Simulation summary

Task: estimate the DFT-r2SCAN result for TaVO5 (tantalum vanadium oxide) [P2_1/m, no. 11] (-1% strain applied along the [100] axis).
Answer: E(ε) − E(0) 0.961 meV atom⁻¹

Task: estimate the GFN1-xTB (tight binding) result for Ru (-2.4% biaxial strain in (10-10), no Poisson relaxation).
Answer: E(ε) − E(0) 28.91 meV atom⁻¹ and average in-plane normal stress (+ tensile, − compressive) -15.62 GPa

Task: estimate the DFT-r2SCAN result for SrPbTi2O6 (strontium lead titanium oxide) [P4/mmm, no. 123] (+0.75% isotropic strain within the (001) plane).
Answer: E(ε) − E(0) 1.348 meV atom⁻¹ and average in-plane normal stress (+ tensile, − compressive) 2.667 GPa

Task: estimate the PET-MAD-S 1.6 (machine-learned potential) result for ordered Si0.5Ge0.125Sn0.375 [R3m, no. 160] (-1.6% isotropic strain within the (0001) plane).
Answer: E(ε) − E(0) 4.961 meV atom⁻¹ and average in-plane normal stress (+ tensile, − compressive) -1.970 GPa

Q: What does MACE-MPA-0 (machine-learned potential) give for 3C-SiC (-1% strain applied along the [001] axis)?
A: The E(ε) − E(0) is 0.805 meV atom⁻¹ and the uniaxial stress σ (positive in tension) is -2.425 GPa.

Task: estimate the DFT (LDA) result for PbHfO3 (lead hafnium oxide) [R3m, no. 160] (+1% isotropic strain within the (0001) plane).
Answer: E(ε) − E(0) 2.417 meV atom⁻¹ and average in-plane normal stress (+ tensile, − compressive) 2.910 GPa

Q: What does vdW-DF-C09 give for Ba2ZrPbO6 (barium zirconium lead oxide) [P4/mmm, no. 123] (+0.5% isotropic strain within the (110) plane)?
A: The E(ε) − E(0) is 0.743 meV atom⁻¹ and the average in-plane normal stress (+ tensile, − compressive) is 1.500 GPa.

Task: estimate the DFT-PBE result for Ti2PtPdSi2 (titanium platinum palladium silicide) [Pmn2_1, no. 31] (+3% biaxial strain in (100), no Poisson relaxation).
Answer: E(ε) − E(0) 30.69 meV atom⁻¹ and average in-plane normal stress (+ tensile, − compressive) 10.40 GPa

Task: estimate the DFT-PBEsol result for Sc6InN7 [R-3m] (-1% biaxial strain in the (0001) plane).
Answer: E(ε) − E(0) 3.671 meV atom⁻¹ and average in-plane normal stress (+ tensile, − compressive) -4.988 GPa

Task: estimate the DFT-PBEsol result for InAuS3 (indium gold sulfide) [Cc, no. 9] (+1.5% biaxial strain in (001), no Poisson relaxation).
Answer: E(ε) − E(0) 1.251 meV atom⁻¹ and average in-plane normal stress (+ tensile, − compressive) 0.802 GPa

Task: estimate the Stillinger-Weber (force field) result for Hg2ZnS2Se [P3m1, no. 156] (uniaxial strain ∥ [1-100]: -3%, transverse dimensions constant).
Answer: E(ε) − E(0) 7.125 meV atom⁻¹ and uniaxial stress σ (positive in tension) -3.112 GPa

Q: What does PET-OMat-S (machine-learned potential) give for YScInN3 (yttrium scandium indium nitride) [I4mm, no. 107] (+3% isotropic strain within the (110) plane)?
A: The E(ε) − E(0) is 18.27 meV atom⁻¹ and the average in-plane normal stress (+ tensile, − compressive) is 6.676 GPa.

Q: What does PET-OMat-S (machine-learned potential) give for intermetallic FeCoNi2 [Pmm2, no. 25] (+1.6% isotropic strain within the (010) plane)?
A: The E(ε) − E(0) is 3.966 meV atom⁻¹ and the average in-plane normal stress (+ tensile, − compressive) is 3.430 GPa.

Q: What does DFT-PBEsol give for LaYS3 [P3m1] (-0.5% uniaxial strain along [11-20])?
A: The E(ε) − E(0) is 0.047 meV atom⁻¹ and the uniaxial stress σ (positive in tension) is -0.118 GPa.

Task: estimate the SevenNet-l3i5 (machine-learned potential) result for Fe4O3F5 [Amm2, no. 38] (-1.5% strain applied along the [010] axis).
Answer: E(ε) − E(0) 1.098 meV atom⁻¹ and uniaxial stress σ (positive in tension) -2.010 GPa

Q: What does DFT-PBEsol give for Ba2TiSnO6 (barium titanium tin oxide) [P4/mmm, no. 123] (-1% isotropic strain within the (001) plane)?
A: The E(ε) − E(0) is 2.822 meV atom⁻¹ and the average in-plane normal stress (+ tensile, − compressive) is -3.463 GPa.

Task: estimate the SevenNet-l3i5+D3(BJ) (machine-learned potential) result for NaLi7O4 [Cm] (+0.5% biaxial strain in the (010) plane).
Answer: E(ε) − E(0) 0.199 meV atom⁻¹ and average in-plane normal stress (+ tensile, − compressive) 0.730 GPa

Task: estimate the PET-OMAD-S+D3(BJ) (machine-learned potential) result for Cd2Mg6S5Se3 [P3m1, no. 156] (+1.5% isotropic strain within the (0001) plane).
Answer: E(ε) − E(0) 2.908 meV atom⁻¹ and average in-plane normal stress (+ tensile, − compressive) 1.309 GPa

Q: What does rigid-ion Morse (force field) give for ordered Sn0.5Ge0.5O2 [Cmmm, no. 65] (+1.5% biaxial strain in (001), no Poisson relaxation)?
A: The E(ε) − E(0) is 8.176 meV atom⁻¹ and the average in-plane normal stress (+ tensile, − compressive) is 7.885 GPa.

Q: What does DFT-PBEsol give for Al2GaP3 [Cc] (-1.5% biaxial strain in the (001) plane)?
A: The E(ε) − E(0) is 5.689 meV atom⁻¹ and the average in-plane normal stress (+ tensile, − compressive) is -2.971 GPa.

Q: What does EAM (force field) give for intermetallic Co2Ni3Cu2 [R3m, no. 160] (-3% isotropic strain within the (0001) plane)?
A: The E(ε) − E(0) is 24.56 meV atom⁻¹ and the average in-plane normal stress (+ tensile, − compressive) is -12.64 GPa.

Q: What does DFT-r2SCAN give for β-tin-type InSb [I-4m2, no. 119] (-0.8% isotropic strain within the (001) plane) (remark: doubtful)?
A: The E(ε) − E(0) is 1.417 meV atom⁻¹.

Q: What does GFN1-xTB (tight binding) give for Ga3PO7 [R3m] (+1% biaxial strain in the (0001) plane)?
A: The E(ε) − E(0) is 1.577 meV atom⁻¹ and the average in-plane normal stress (+ tensile, − compressive) is 2.133 GPa.

Q: What does MACE-MPA-0 (machine-learned potential) give for ScMnNi4In2 [R-3m] (-0.75% biaxial strain in the (0001) plane)?
A: The E(ε) − E(0) is 1.301 meV atom⁻¹ and the average in-plane normal stress (+ tensile, − compressive) is -1.900 GPa.